Simulation summary

Calculations on La2Mn2O3Te2 (space group #71) with r²SCAN yield an E_f of -2.38 eV/atom.
With HSE06, we obtain for Ba3CaZn4Ge4 (space group #12) an E_f of -0.54 eV/atom.
With r²SCAN, we obtain for ScHfN2 (space group P4/mmm) an E_f of -2.12 eV/atom.
Calculations on Y4GaN5 (space group #71) with OFR2 yield an E_f of -1.54 eV/atom.
Calculations on Ca4SeTe3 (space group #65) with WC yield an E_f of -1.74 eV/atom.
Calculations on C2GeSi5 (space group Pmm2) with HSE06 yield an E_f of 0.21 eV/atom.
Calculations on CuHgGaTe3 (space group #8) with PBEsol yield an E_f of -0.19 eV/atom.
Calculations on SrCdZn (space group P4/nmm) with r²SCAN yield an E_f of -0.25 eV/atom.